Calculated properties

| Crystal | Symmetry | Method | Remark | Wulff-averaged surface energy [J/m^2] | Percentage of total facet area from the dominant form in the equilibrium morphology [%] | Flatness of the equilibrium crystal shape | Elongation of the equilibrium morphology | Wulff shape sphericity Ψ | Formation energy of a 5 nm nanoparticle [eV atom⁻¹] |
|---|---|---|---|---|---|---|---|---|---|
| rhombohedral Ti19Ge4N16 | R-3m, rhombohedral | DFT-r2SCAN | - | 1.62 | 43 | 1.92 | 1 | 0.85 | -1.527 |
| rhombohedral BiSb4Te2 | R-3m, rhombohedral | r2SCAN+D4 | - | 0.35 | 36 | 1.23 | 1 | 0.94 | 0.012 |
| hexagonal ZrSi2 | P6222, hexagonal | r2SCAN+rVV10 | with most of the surface rearranged | 1.38 | 80 | 1 | 1.02 | 0.93 | -0.336 |
| tetragonal Sc2Se | P4/nmm, tetragonal | DFT-r2SCAN | - | 0.52 | 60 | 2.82 | 1 | 0.72 | -1.065 |